According to r2SCAN meta-GGA, a Ga atom (neighbours O at 1.83, 1.84, 1.84 and 1.88 Å; nearest metal Ga at 2.77 Å; 2.72 Å from the defect) at an O vacancy holding one H (charge 0; as H on metal; the missing O was bonded to 2 In and 2 Zn; nearest metals Zn at 1.7 Å, Zn at 1.8 Å, Ga at 2.7 Å, In at 2.7 Å and Ga at 3.3 Å) in InGaZnO4 quenched into the amorphous state at 270 K ps⁻¹ (remark: a learned potential made the glass; it may ionize in a larger cell; this form is never the stable one in HSE06) has a net s spin on the atom (in its PAW sphere) of 0.005 electrons, a net p spin on the atom (in its PAW sphere) of 0.005 electrons and a net d spin on the atom (in its PAW sphere) of 0.001 electrons.